Simulation summary

With harmonic transition-state theory on optB88-vdW//rev-vdW-DF2, we obtain for the reaction CH3CH2OH* → CH2CH2OH* + H* on Ru(0001) precovered with 1.3 hfac per nm² (1.59 nm² cell, hfac: hexafluoroacetylacetonate) (remark: the same calculation in rev-vdW-DF2 missed its lab check on clean surfaces' barriers; any barrier to entering the layer is left out) a log10 of the reaction probability per collision from the gas (300 °C, if the layer doesn't block it) of 0.0.